Formula & Symmetry & System & Theory & Remark & Result \\
\hline
orthorhombic O$_{5}$V$_{2}$(100) slab & Pmmn, No. 59 & 7.1-Å-thick slab & HISS & - & ionization energy 9.5 eV \\
NaRuBi2O6 & R3 & S substituting for O (3-fold site), 1 in 18 & MACE-MPA-0 (machine-learned potential) & - & substitution energy E$_{sub}$ 2.4 eV \\
Ta4Mo3 & R-3m & neutral Mo-on-Ta antisite (site 2 of 2), 28-atom cell & GGA-PBEsol & - & mean density of states in a window of roughly ±0.4 eV centred on E$_{F}$ 0.713 states/eV per atom \\
Ti5Pt5Ge3Si2 & R3m & Au substituting for Pt (site 2 of 5), 20% Au & GGA-PBEsol & doubtful: the moment doesn't fit the electron count, so bands are partly filled on this k-mesh & M$_{tot}$ per cell 0.706 μB; largest local spin magnetic moment μ$_{spin}$ 0.479 μB \\
CdZrF6 & Fm-3m & (001) surface, 16.9 Å film & MACE-MPA-0+D3(BJ) (machine-learned potential) & - & specific surface energy 0.4 J m-2 \\
Ru9Ir & P-6m2 & Au substituting for Ru (site 3 of 5), 11.1% Au & HSE & doubtful: the average over energy may be far from the value at the Fermi level itself, and can even change the other way & mean density of states in a window of roughly ±0.4 eV centred on E$_{F}$ 0.636 states/eV per atom \\
Cr$_{4}$TaTi & F$\bar{4}$3m, No. 216 & Mn-on-Ti substitution (Mn$_{\mathrm{Ti}}$), site fraction 1/4 & AM05 & - & mean density of states in a window of roughly ±0.4 eV centred on E$_{F}$ 0.836 states/eV per atom; spin polarisation near the Fermi level 13.07 %; M$_{tot}$ per cell 3.932 μB; largest local spin magnetic moment μ$_{spin}$ 2.901 μB \\
GaRhSr(100) slab & P4/nmm, No. 129 & 4.4-Å-thick slab & GGA-PBEsol & - & specific surface energy 1.0 J m-2 \\